Simulation summary

According to r2SCAN-D4//ωB97X-D3(BJ), the HOPHO2⁺ (rearranged) + H + 2e⁻ channel in the electron ionization of gas-phase H3PO3 (parent molecule: phosphonic acid) (remark: not checked against measurements) has a thermochemical onset at 0 K of 11.87 eV. According to B2GP-PLYP-D3(BJ)//ωB97X-D3(BJ), the gas-phase ion-pair formation e⁻ + C5Me5H → C5Me5⁺ + H⁻ + e⁻ (parent molecule: pentamethylcyclopentadiene) (remark: not checked against measurements) has a thermochemical onset at 0 K of 9.48 eV. At the r2SCAN-D4//ωB97X-D3(BJ) level, the gas-phase dissociative ionization e⁻ + dmap → (CH3)2NCH2CHCH3 + O⁺ + 2 e⁻ (parent molecule: 1-dimethylamino-2-propoxyl radical) (remark: not checked against measurements) shows a thermochemical onset at 0 K of 17.91 eV. At the ωB97M-V//ωB97X-D3(BJ) level, the reaction C2F5CH2OH(g) + e⁻ → C2F5(g) + CH2OH⁻(g) (parent molecule: 2,2,3,3,3-pentafluoro-1-propanol) (remark: not checked against measurements) shows a thermochemical onset at 0 K of 4.17 eV. At the r2SCAN-D4//ωB97X-D3(BJ) level, the gas-phase dissociative electron attachment e⁻ + SnCl(OMe) → SnCl⁻ + OCH3 (remark: not checked against measurements) shows a thermochemical onset at 0 K of 1.86 eV. According to CCSD(T)//ωB97X-D3(BJ), the gas-phase dissociative electron attachment e⁻ + LaMe2(OH) → LaMe2 + OH⁻ (remark: not checked against measurements) has a thermochemical onset at 0 K of 3.55 eV. According to ωB97M-V//ωB97X-D3(BJ), dissociative electron attachment to gas-phase SnH3(NCO) yielding SnH2(NCO)⁻ + H (remark: not checked against measurements) has a thermochemical onset at 0 K of 0.47 eV. At the ωB97M-V//ωB97X-D3(BJ) level, the gas-phase dissociative electron attachment e⁻ + Ga(CH2Ph)Cl2 → GaCl2⁻ + CH2Ph (remark: not checked against measurements) shows a thermochemical onset at 0 K of -0.45 eV. At the ωB97M-V//ωB97X-D3(BJ) level, the gas-phase dissociative electron attachment e⁻ + (CF3CO)2O → CF3C(O)OCO⁻ (as loosely held pieces) + CF3 (parent molecule: trifluoroacetic anhydride) (remark: not checked against measurements) shows a thermochemical onset at 0 K of -0.39 eV. At the CCSD(T)//ωB97X-D3(BJ) level, the reaction FeBr2(g) + e⁻ → FeBr(g) + Br⁻(g) (remark: not checked against measurements; a ground state's spin is unsure) shows a thermochemical onset at 0 K of 0.81 eV. At the PBE0-D3(BJ)//ωB97X-D3(BJ) level, the gas-phase dissociative ionization e⁻ + SiMe2(OEt) → SiMe(OEt) + CH3⁺ + 2 e⁻ (remark: not checked against measurements) shows a thermochemical onset at 0 K of 12.32 eV. According to B2GP-PLYP-D3(BJ)//ωB97X-D3(BJ), the gas-phase dissociative ionization e⁻ + Ni(PMe3) → Ni⁺ + PMe3 + 2 e⁻ (remark: not checked against measurements; a ground state's spin is unsure) has a thermochemical onset at 0 K of 10.00 eV.